Crystal, Case, Theory, Result
reactant complex of the gas-phase reaction Si(CH3)2(N(CH3)2)2 + Si(OH)(OSiH3)3 → Si(OH)(CH3)2(N(CH3)2) + Si(OSiH3)3(N(CH3)2), singlet; second reactant: a molecular model of a lone silanol; surface modeled: silica, ωB97X-D3(BJ), "entropy difference ΔS vs. free reactants (298 K, 1 bar) -213.6 J/(mol K); d(N–H) of the additional bond between the reactants 1.68 angstrom; order of the additional nitrogen-hydrogen bond between the two reacting species from Mayer analysis 0.14; q_Hirshfeld (first reactant fragment) 0.18 e"
the reactant complex of the gas-phase ligand exchange RhF6 + Si2H6 → RhHF5 + SiH3SiH2F, quartet, ωB97X-D3(BJ), "entropy difference ΔS vs. free reactants (298 K, 1 bar) -105.5 J/(mol K); q_Hirshfeld (first reactant fragment) -0.34 e; net spin population on the first reactant fragment 2.03"